Computed values

According to PBEsol+DMFT, NiAu (space group R-3m, No. 166) has a calculated Eg of 0.00 eV.
At the PBEsol+D3 level, C6H8N8O8 (space group C2/m, No. 12) (at 6 GPa) shows a calculated Eg of 0.81 eV.
At the AM05 level, Fe6PtNi (space group P4/mmm, No. 123) (P4/mmm order with 67% unlike pairs) shows a calculated Eg of 0.00 eV.
At the v2-sregTM level, Hf4C2AsSe (space group P-6m2, No. 187) (-1.5% biaxial strain in the (0001) plane) shows a calculated Eg of 0.00 eV.